Computed values

Compound; Space group; Case; Functional; Remark; Result
SrZnTeO5; C2/c; free carriers (electrons); HSE06 + SOC; -; "600 K Seebeck coefficient when doped to 1e+18 carriers per cubic centimeter -456 μV K⁻¹; 600 K Seebeck coefficient when doped to 1e+19 carriers per cubic centimeter -262 μV K⁻¹; 600 K Seebeck coefficient when doped to 1e+20 carriers per cubic centimeter -100 μV K⁻¹"
CaAs2O6; P-31m; holes; HSE06 + SOC; The holes are so heavy that they may hop rather than move in bands, which the calculation assumes; "600 K Seebeck coefficient when doped to 1e+18 carriers per cubic centimeter 886 μV K⁻¹; 600 K Seebeck coefficient when doped to 1e+19 carriers per cubic centimeter 688 μV K⁻¹; 600 K Seebeck coefficient when doped to 1e+20 carriers per cubic centimeter 490 μV K⁻¹; 600 K Seebeck coefficient when doped to 1e+21 carriers per cubic centimeter 292 μV K⁻¹"